Q: What does r2SCAN+SOC give for the Vac_{Nb}⁰ defect in trigonal Ta2NbWS8 in P3m1, No. 156 (calculated in a cell of 48 atoms)?
A: The density of states within about 0.4 eV of the Fermi level is 0.440 states/eV per atom.

Q: What does HSE06 give for the N_{i}⁰ defect in hexagonal ordered Ta0.6Nb0.4N in P-6m2, No. 187 (calculated in a cell of 40 atoms)?
A: The density of states within about 0.4 eV of the Fermi level is 0.080 states/eV per atom.

Task: estimate the LDA result for monoclinic Sc4CNSe2 in P2/m, No. 10.
Answer: density of states within about 0.4 eV of the Fermi level 0.285 states/eV per atom

Task: estimate the r2SCAN+SOC result for the Re_{Mo} defect (next to 2 V and 6 W) in orthorhombic VW5Mo6 in Immm, No. 71 (on 1 of 12 sublattice sites).
Answer: density of states within about 0.4 eV of the Fermi level 0.453 states/eV per atom

Task: estimate the HSE06 result for the Vac_{Pd}⁰ defect (12-fold site) in tetragonal Pd5SnSi in P4/mmm, No. 123 (calculated in a cell of 28 atoms).
Answer: density of states within about 0.4 eV of the Fermi level 0.198 states/eV per atom

Q: What does r2SCAN give for monoclinic Ca8Mg2Rh in C2/m, No. 12?
A: The density of states within about 0.4 eV of the Fermi level is 0.871 states/eV per atom.

Q: What does HSE06 give for As substituting for N in Zr2InN in P63/mmc (1 in 8)?
A: The density of states within about 0.4 eV of the Fermi level is 0.325 states/eV per atom.

Task: estimate the HISS result for orthorhombic WIrRh2 in Amm2, No. 38.
Answer: density of states within about 0.4 eV of the Fermi level 0.452 states/eV per atom